Calculated properties

r²SCAN run on rhombohedral InO2Pb [R-3m], (01-18) facet finished: γ_surf = 0.53 J m-2
r²SCAN run on orthorhombic AlFeZr [Amm2], (1 1 0) facet finished: γ_surf = 2.00 J m-2
r²SCAN run on monoclinic La2O5Zn2 [Cc], (0 2 1) facet finished: γ_surf = 0.95 J m-2
r2SCAN+rVV10 run on CrB-type BNb [Cmcm], (0 0 1) facet finished: γ_surf = 3.64 J m-2
r2SCAN+D4 run on monoclinic AsSe2 [C2/m], (3 1 -1) facet finished: γ_surf = 0.20 J m-2
r²SCAN run on Ho3RhO6 [R-3], (0001) surface finished: γ_surf = 1.52 J m-2
r²SCAN run on InGeTe3 [R-3], (0001) surface finished: γ_surf = 0.04 J m-2
r²SCAN run on cubic GeLiRh2 [Fm-3m], (1 0 0) facet finished: γ_surf = 2.05 J m-2
r²SCAN run on PbTi2O5 [Pmmn], (001) surface finished: γ_surf = 0.50 J m-2
r2SCAN+rVV10 run on tetragonal AlCu2InSe4 [I-4], (1 0 1) facet finished: γ_surf = 0.57 J m-2
r²SCAN run on Cu8Au [I4/mmm], (411) surface finished: γ_surf = 1.59 J m-2
r²SCAN run on ZnGa [Cmcm], (021) surface finished: γ_surf = 0.51 J m-2
r²SCAN run on tetragonal Li2MgS4Sn [I-4], (1 0 3) facet finished: γ_surf = 0.70 J m-2
r²SCAN run on trigonal Ba3O9SrTa2 [P-3m1], (10-11) facet finished: γ_surf = 0.96 J m-2
r²SCAN run on RaHfO3 [Pm-3m], (100) surface finished: γ_surf = 1.19 J m-2
r²SCAN run on Mg6AuIn3 [P21/m], (100) surface finished: γ_surf = 0.70 J m-2
r²SCAN run on Pt8Ge [I4/mmm], (301) surface finished: γ_surf = 1.50 J m-2
r²SCAN run on hexagonal Ru7W [P-6m2], (20-21) facet finished: γ_surf = 3.18 J m-2
r2SCAN+rVV10 run on rhombohedral HgMgSSe [R3m], (11-20) facet finished: γ_surf = 0.47 J m-2
r²SCAN run on tetragonal Nb8Zn [I4/mmm], (2 1 0) facet finished: γ_surf = 2.26 J m-2
LDA run on Zn5TeSe4 [I-4], (100) surface finished: γ_surf = 0.62 J m-2
r²SCAN run on tetragonal Ag2BaMg9 [I41/amd], (1 0 0) facet finished: γ_surf = 0.79 J m-2
r²SCAN run on triclinic CrF48In8P7 [P1], (1 1 -1) facet finished: γ_surf = 0.03 J m-2
r²SCAN run on cubic N4YZr3 [Pm-3m], (1 0 0) facet finished: γ_surf = 1.37 J m-2
r2SCAN+rVV10 run on rhombohedral CuF6Pa [R-3], (0001) facet finished: γ_surf = 0.24 J m-2
r²SCAN run on orthorhombic Co7Ti2 [Fmmm], (1 1 3) facet finished: γ_surf = 2.44 J m-2
r²SCAN run on orthorhombic B2FeW2 [Immm], (1 1 0) facet finished: γ_surf = 3.43 J m-2
r²SCAN run on rhombohedral Al12MgO24Se2Sr7 [R3m], (11-20) facet finished: γ_surf = 1.23 J m-2
r2SCAN+rVV10 run on MgZn2-type Ru2Sc, (11-20) facet finished: γ_surf = 2.68 J m-2
r²SCAN run on rhombohedral Mg18O27TiZn8 [R-3m], (1 0 0) facet finished: γ_surf = 0.95 J m-2
r2SCAN+rVV10 run on Zn2OS [I-42d], (102) surface finished: γ_surf = 0.85 J m-2
r²SCAN run on tetragonal BeBr40Hg7Tl24 [I-4m2], (1 1 2) facet finished: γ_surf = 0.13 J m-2